Simulation summary

Crystal  Case  Method  Remark  Highest occupied level of the slab (before the step, relative to vacuum) [eV]  Lowest unoccupied level of the slab (before the step, relative to vacuum) [eV]  Change in the cell's outward dipole (at the transition state, from the surface before the step) [e Å]
amorphous SiO2 with a surface OH concentration of 4.1 × 10¹⁴ cm⁻²  etch step (*O)3Si(OH) + H2O(g) + H2O(g) → (*O)2Si(OH)2 + *OH + H2O(g) (H2O breaking the Si-O back bond, with a second H2O as the proton's relay), at the silicon atom originally bound to oxygen at 1.60, 1.63, 1.64 and 1.64 Å, with the 1.64 Å bond being cleaved, 1.45 nm² slab model  r2SCAN+rVV10  one patch of a glass that a learned potential made; one site of one small amorphous model; the surface is metastable, as it has a lower form  -8.14  -1.93  0.24